DFT results

Q: What does PBEsol give for a sheet of BSe?
A: The VBM depth below vacuum is 5.70 eV.

Q: What does r2SCAN give for Sc3S2 (R-3c, No. 167)?
A: The N(E) within ~0.2 eV of EF is 0.719 states/eV per atom.

Q: What does LDA give for Ta2Nb9 (C2/m)?
A: The cell volume per atom is 17.2 Å^3/atom.

Q: What does AM05 give for a substitutional Sr impurity at the K site (SrK) (6-fold site) in PtK4P2 (R-3m, No. 166) (site fraction 1/16) (remark: doubtful: it includes the strain energy of another functional's geometry)?
A: The substitution energy E_sub is -1.22 eV.

Task: estimate the PBEsol result for BiVLu2O8 (I-4, No. 82).
Answer: ε∞ (isotropic average) 5.956 and isotropically averaged refractive index n(λ → ∞) 2.441

Q: What does PET-OMAD-S (machine-learned potential) give for NaKGe2As2 (P3m1, No. 156)?
A: The K0 is 32 GPa.

Q: What does r2SCAN give for the (010) surface plane of AlGa2P2Sb (Cm, No. 8) (4.0 Å thick film)?
A: The conduction band minimum below the vacuum level is 3.63 eV.

Task: estimate the optPBE-vdW result for PdRh4Ti5 (P4/mmm, No. 123).
Answer: N(E) within ~0.4 eV of EF 1.189 states/eV per atom

Task: estimate the PBEsol result for a substitutional Se impurity at the Ni site (SeNi) (site 2 of 2) in Ni3La4O8 (I4/mmm, No. 139) (site fraction 1/6) (remark: doubtful).
Answer: spin polarization P close to the Fermi level -30.85 %

Task: estimate the vdW-DF result for a film with its surfaces parallel to the (001) planes of WNb2 (about 10 Å thick, with silicon in place of the outermost niobium).
Answer: N(E) within ~0.2 eV of EF 0.599 states/eV per atom

Task: estimate the PET-OMAD-S (machine-learned potential) result for V8N (P42/mnm).
Answer: isotropic shear modulus μ (Hill approximation) 59.11 GPa, isotropic Young's modulus in the Voigt–Reuss–Hill (VRH) scheme 161.0 GPa, stiffness matrix element C11 270.2 GPa, stiffness matrix element C12 173.8 GPa, stiffness matrix element C13 137.5 GPa and stiffness matrix element C33 308.8 GPa

Task: estimate the r²SCAN+D3(BJ) result for AgF2 (Immm, No. 71).
Answer: N(E) within ~0.4 eV of EF 0.566 states/eV per atom

Q: What does HSE06 give for Ir3S2Te4 (C2/m)?
A: The calculated energy gap is 0.00 eV.

Q: What does PBEsol give for a substitutional Ta impurity at the Zr site (TaZr) in Cu2NbZrSi4 (P4mm, No. 99) (site fraction 1/4)?
A: The N(E) within ~0.4 eV of EF is 0.211 states/eV per atom.

Q: What does PBEsol+D3(BJ) give for Cs2CaCl2I2 (I4/mmm)?
A: The elastic Debye temperature θD is 129.2 K.

Q: What does PET-OMat-S (machine-learned potential) give for VAu3 (P4/nmm)?
A: The cell volume per atom is 17.0 Å^3/atom.